First-principles data

crystal & space group & method & remark & net spin moment [μ_B/atom] \\
\hline
CuHf2S4 & Fd-3m & r2SCAN+rVV10 & - & 0.00 \\
SrMg4Ag2 & No. 136 & r²SCAN & - & 0.00 \\
In2SeS5 & P1 & r2SCAN+rVV10 & - & 0.00 \\
SrZnAsF & No. 129 & r²SCAN & - & 0.00 \\
LaRe2Si2 & No. 74 & r²SCAN & - & 0.00 \\
C4H6O5N6 & No. 4 & r2SCAN+rVV10 & - & 0.00 \\
ThCo2Ge2 & I4/mmm & r²SCAN & - & 0.36 \\
Pd3Bi2S2 & No. 199 & r2SCAN+rVV10 & - & 0.00 \\
La12Ga20O47S & No. 1 & HSE06 & - & 0.00 \\
CaMgGeO4 olivine & - & r²SCAN & - & 0.00 \\
Sc11Cu4In9 & No. 65 & r²SCAN & the magnetic order is undecided & 0.00 \\
ScHBr2 & P63/mmc & rev-vdW-DF2 & - & 0.00 \\
Li2PdO2 & Immm & r²SCAN & - & 0.00 \\
ScHf3N4 & No. 221 & r²SCAN & - & 0.00 \\
La2FeCrO6 & No. 14 & HSE06 & - & 0.20 \\
Sr2Sb2S5 & No. 29 & r2SCAN+rVV10 & - & 0.00 \\